Calculated properties

1. t-HfO$_2$ (101) slab in vacuum (P42/nmc, 6 cation layers), indexed on a 3.6 × 3.6 × 5.2 Å cell, bare, doped with 1 Al for Hf and 1 F for O per 45 Å² cell, dopants in the middle layers: r2SCAN+rVV10 (remark: not checked against measurements; the doped film is only metastable) average effective coordination number (ECN) of aluminum atoms 4.0, mean distance from Al to its bonded neighbours 1.840 Å, average Bader charge on the aluminum atoms 2.50 e, mean number of cations bound to F 3, mean distance from F to its bonded neighbours 2.160 Å, average Bader charge on the fluorine atoms -0.78 e
2. silicon, Se$_{Si}$-Al$_{Si}$, charge +1, atom: Se with 3 Si at 2.48 Å and 1 Al at 2.57 Å, part of the defect: r2SCAN ΔSCF (remark: such values missed their lab check, which had only other elements; one k-point can split like atoms by about 0.3 eV) initial-state contribution to the Se 3d core-level shift relative to substitutional Se on the Si site in charge state 0 0.69 eV
3. clean (111) surface of rhodium, N atom (bonded to N and C, and to Rh of the surface) of intact adsorbed benzotriazole, coverage 1.01 per nm²: RPBE ΔSCF on r2SCAN+rVV10 geometries (remark: its lab check passed, but had no case like this) binding energy E$_b$ of the nitrogen 1s level with respect to the Fermi energy after calibration to one experimental line 398.58 eV
4. OH-terminated α-cristobalite SiO$_2$(101) with 4.9 single Si-OH groups per nm², band of the Hf-O stretch of OH bonded to Hf (mixed with the Hf-O stretch of O bonded to two Hf; skeletal bend at Hf bonded to five O; one mode per cell) at the reacting site after the step Hf-O-H* + HfCl4 → Hf-O-HfCl3* + HCl (earlier: HfCl4 binds at O-H and loses Cl as HCl, then H2O replaces the grafted group's Cl with OH, releasing HCl (three times)), 1.6 nm² cell: GGA-PBEsol (remark: the product may have lower forms) bond length averaged over the stretching bonds 1.961 Å
5. am-HfO$_2$ with a surface OH concentration of 6.7 per nm², Zr atom (bonded to 3 N and 5 C, and to O of the surface) of intact adsorbed ZrCp(NMe2)3, coverage 0.84 per nm²: HSE06 ΔSCF on r2SCAN+rVV10 geometries (remark: not checked against measurements; one small patch, and a learned potential made the glass; a bond of the surface opens; less sure for a transition metal in a compound) core-level Zr 3d5/2 binding-energy shift (relative to Zr bonded to 3 N and 5 C in gaseous ZrCp(NMe2)3) -0.10 eV
6. 4H-SiC [P63mc], Mo on Si's site, 4H polytype, quasi-cubic (k) Si site, charge +2, no free-carrier scattering, averaged over directions: HSE06 (partly with r2SCAN force constants) + T-matrix and Boltzmann transport (remark: the same calculation in r2SCAN missed its lab check on dopants that give free carriers; the defect's scattering is probably a little low; from a small supercell, whose images affect the defect strongly) defect density required to reduce the lattice thermal conductivity by 10% at 300 K 1.8e+18 cm⁻³, defect density required to reduce the lattice thermal conductivity by 50% at 300 K 4.2e+19 cm⁻³
7. H$_2$O(a) → OH(a) + H(a) on the Mo(110) surface with a preadsorbed bromine density of 6.2 atoms/nm², 1.12 nm² cell: r2SCAN+rVV10//rev-vdW-DF2 (remark: the same calculation in rev-vdW-DF2 missed its lab check on clean surfaces' barriers) activation energy (E$_a$) relative to the adsorbed reactant state 0.61 eV, E$_{TS}$ − E(separately adsorbed products) 1.89 eV, transition-state energy relative to that on the clean surface, both referenced to the gas phase 0.25 eV
8. amorphous InGaZnO$_4$ quenched at 3 K/ps, In atom (bonded to 5 O; 2.97 Å from the defect) at an O vacancy holding one H (charge -1; as H on metal; the missing O was bonded to 1 In, 1 Ga and 2 Zn; nearest metals Ga at 1.2 Å, Ga at 1.7 Å, Ga at 2.8 Å, Zn at 3.0 Å and In at 3.3 Å): r²SCAN (remark: such values missed their lab check, which had only other elements; a learned potential made the glass; it may ionize in a larger cell; metals trap two of the electrons, and in HSE06 such forms are almost never as stable as charge +1) QCC C_Q for In-115 -132 MHz, EFG asymmetry parameter η 0.28